DFT results

Mg6Hf2ZrIn3 (space group C2/m) (at 8 GPa) was studied in GGA-PBEsol (remark: without LO-TO splitting), where its highest phonon wavenumber at q = 0 (without LO–TO splitting) equals 329 cm⁻¹.

CaHfGeO5 (space group C2/c) (+3% biaxial strain in the (001) plane, other dimensions held) was studied in r²SCAN (remark: without LO-TO splitting), where its highest phonon wavenumber at q = 0 (without LO–TO splitting) equals 842 cm⁻¹.

Cs2PoBrCl5 (space group #107) ((100) plane strained biaxially by +1%) was studied in DFT-LDA, where its calculated lowest direct bandgap equals 2.933 eV.

InGa3Al4As8 (space group #160) was studied in HSE, where its V/N equals 23.6 Å3/atom.